{"compound": "Ca2PtAu", "space_group": "Fm-3m", "system": "compare: structure", "method": "LDA against the same structure", "LDA energy relative to the lower-energy structure reported for its trial [meV/atom]": 21}
{"compound": "α-NaFeO2-type SrHfN2", "space_group": "R-3m", "system": "compare: structure", "method": "LDA against the same structure", "LDA energy relative to the lower-energy structure reported for its trial [meV/atom]": -32}
{"compound": "Ti2WAl", "space_group": "Fm-3m", "system": "compare: structure", "method": "LDA against the same structure", "LDA energy relative to the lower-energy structure reported for its trial [meV/atom]": 37}
{"compound": "rock salt-derived Mg2NbN3", "space_group": "C2/m", "system": "compare: structure", "method": "LDA against the same structure", "LDA energy relative to the lower-energy structure reported for its trial [meV/atom]": -25}
{"compound": "NaAlS2", "space_group": "R-3m", "system": "compare: structure", "method": "LDA against the same structure", "LDA energy relative to the lower-energy structure reported for its trial [meV/atom]": -32}
{"compound": "Cs2PdI2Br4", "space_group": "I4/mmm", "system": "compare: structure", "method": "LDA against the same structure", "LDA energy relative to the lower-energy structure reported for its trial [meV/atom]": -1}
{"compound": "monoclinic Dy2O3", "system": "compare: structure", "method": "LDA against the same structure", "LDA energy relative to the lower-energy structure reported for its trial [meV/atom]": 11}
{"compound": "hexagonal CsNiF3", "space_group": "P63/mmc", "system": "compare: structure", "method": "LDA against the same structure", "LDA energy relative to the lower-energy structure reported for its trial [meV/atom]": 21}